First-principles data

Within r2SCAN+rVV10, UHICl (#160) is found to have a separation of the two highest valence bands in the VBM spin channel of 0.00 eV. NaCmCl4 (#2) was studied in r2SCAN+rVV10, where its separation of the two highest valence bands in the VBM spin channel equals 0.04 eV. Ba3U2SnS9 (#164) was studied in r2SCAN+rVV10, where its separation of the two highest valence bands in the VBM spin channel equals 0.63 eV. Within r2SCAN, Na2AgTcF8 (#65) is found to have a separation of the two highest valence bands in the VBM spin channel of 0.00 eV. Within r2SCAN, lammerite (Cu3(AsO4)2) (#14) is found to have a separation of the two highest valence bands in the VBM spin channel of 0.00 eV. Within r2SCAN+U, K2Mn(SO4)F3 (#60) is found to have a separation of the two highest valence bands in the VBM spin channel of 0.00 eV. Na3Ce2NpTe6 (#12) was studied in r2SCAN+rVV10, where its separation of the two highest valence bands in the VBM spin channel equals 0.00 eV and its absolute energy difference between the majority- and minority-spin VBMs equals 0.88 eV. Within r2SCAN+rVV10, K3LaU2Te6 (#12) is found to have a separation of the two highest valence bands in the VBM spin channel of 0.00 eV.